DFT results

| crystal | space group | system | functional | remark | result |
|---|---|---|---|---|---|
| CO₂ | P4₂/mnm, No. 136 | - | v2-sregTM | - | conduction-band effective mass 0.71 m0 |
| CuGePS | R3m, No. 160 | under +4.5% shear between [0001] and [1-100] | HSE06 | - | E_strain 4.960 meV/atom; shearing stress (τ) 1.851 GPa |
| Ni5In3 | Cmmm | - | r2SCAN | - | E_form -0.06 eV/atom |
| Al₅PtCu₄ | P4/mmm, No. 123 | - | r2SCAN | without LO-TO splitting | highest optical phonon frequency at Γ 376 cm-1 |
| AsS₂ | C2/m, No. 12 | +2% [010] uniaxial strain | optPBE-vdW | - | conduction-band effective mass 0.58 m0 |
| VHf₄C₂N₃ | I4mm, No. 107 | - | OFR2 | - | DOS within ~0.2 eV of EF 0.419 states/eV per atom |
| TiNbN | P4/nmm, No. 129 | cell parameters taken from NbCrN | PBEsol | - | elastic stiffness c44 115.4 GPa; VRH Poisson's ratio 0.315; aggregate compressional wave velocity VP 7.604 km/s; polycrystalline transverse sound velocity 3.954 km/s; Debye temperature from elastic wave velocities 594.2 K |
| Ga₆ScMg | P4/mmm, No. 123 | - | LDA | doubtful: it includes the strain energy of another functional's geometry | E_form -0.30 eV/atom |
| GaBiCl₆ | R-3, No. 148 | - | optB88-vdW | - | conduction-band effective mass 0.85 m0 |
| Ti2TaIr | Ama2 | - | vdW-DF-C09 | - | calculated band gap 0.00 eV |
| Mn₃MoHf₂ | R-3m, No. 166 | - | MACE-MPA-0 (machine-learned potential) | - | elastic stiffness c44 50.04 GPa; VRH Poisson's ratio 0.350; aggregate compressional wave velocity VP 4.808 km/s; polycrystalline transverse sound velocity 2.310 km/s; Debye temperature from elastic wave velocities 312.5 K |
| Hg₆Ca₂S₅Se₃ | P3m1, No. 156 | - | r2SCAN | - | calculated band gap 0.00 eV |